Simulation summary

Calculations on a neutral Au vacancy (site 3 of 5) in Au12AgZn3 (space group P4/mmm) (32-atom cell) with r²SCAN yield a density of states within about 0.4 eV of the Fermi level of 0.278 states/eV per atom.
Calculations on Sr$_{2}$Ag$_{2}$PBi (space group P3m1) with r2SCAN+SOC yield a density of states within about 0.4 eV of the Fermi level of 0.107 states/eV per atom.
Calculations on B replacing N ($\mathrm{B_{N}}$) in Ta$_{2}$CN (space group Cmc2$_{1}$) (1/8 substitution) with r2SCAN-L yield a density of states within about 0.4 eV of the Fermi level of 0.599 states/eV per atom.
Calculations on Ta replacing vanadium ($\mathrm{Ta_{V}}$) in NbVS$_{5}$ (niobium vanadium sulfide) (space group P2$_{1}$/m) (1/4 substitution) with r²SCAN yield a density of states within about 0.4 eV of the Fermi level of 0.184 states/eV per atom, a spin polarisation near the Fermi level of 43.31 %, a net spin moment of the cell of 5.869 μB and a largest spin moment on one atom of 1.693 μB.
Calculations on a neutral Al vacancy ($\mathrm{V_{Al}}$) (site 6 of 6) in Al$_{6}$N$_{3}$P$_{2}$As (space group Pm) (24-atom supercell) with PBEsol yield a density of states within about 0.4 eV of the Fermi level of 0.186 states/eV per atom.
Calculations on Sr4GaSi3 (space group Pmm2) with AM05 yield a density of states within about 0.4 eV of the Fermi level of 0.419 states/eV per atom.
With vdW-DF-cx, we obtain for HfWSi (space group Pnma) a density of states within about 0.4 eV of the Fermi level of 0.398 states/eV per atom.
Calculations on NbWNi$_{2}$Ge$_{2}$ (niobium tungsten nickel germanide) (space group Pmn2$_{1}$) with LDA yield a density of states within about 0.4 eV of the Fermi level of 0.515 states/eV per atom.